Computed values

rocksalt indium(II) telluride | MGGAC | density of electronic states g(E) within roughly 0.4 eV on either side of the Fermi level 0.427 states/eV per atom
SnInAu2(11-20) slab (space group R3m), 7.9 Å film | HSE06 (remark: doubtful: it includes the strain energy of another functional's geometry) | surface energy γ 0.4 J/m^2
Al3NiPt(11-20) slab (space group P3m1), 4.1 Å film | PET-OMat-S (machine-learned potential) | surface energy γ 1.4 J/m^2
MnCa2I6, Br atom occupying an I lattice site in a sheet, 1 in 24 | GGA-PBEsol | ionization potential 5.9 eV
ScNi2Cu4 (space group I4/mmm), Ta substituting for Sc, 1 in 4 | LDA (remark: doubtful: it includes the strain energy of another functional's geometry) | substitution energy E_sub 1.8 eV
MoHfAs (space group P-62m) | PET-OMat-S (machine-learned potential) (remark: without LO-TO splitting) | highest phonon wavenumber at q = 0 (without LO–TO splitting) 291 1/cm
AuPtMg2Ba (space group Fmm2) | MACE-MPA-0 (machine-learned potential) | volume per atom 25 Å^3/atom
NbZr2HfN4 (space group R-3m) | TM | density of electronic states g(E) within roughly 0.2 eV on either side of the Fermi level 0.358 states/eV per atom
Ga3N2P(11-20) slab (space group P3m1), 8.5 Å film | GGA-PBEsol | surface energy γ 0.7 J/m^2
Zr3Pb2SrF18 (space group Immm) | r²SCAN | calculated energy gap 6.1 eV
Na4OI2(100) slab (space group I4/mmm), 6.9 Å film | MS-PBEl | ionization potential 4.3 eV
Zr2Pd2Au (space group Cmcm), (001) surface, 7.3 Å film | HSE06 (remark: doubtful: it includes the strain energy of another functional's geometry) | surface energy γ 1.5 J/m^2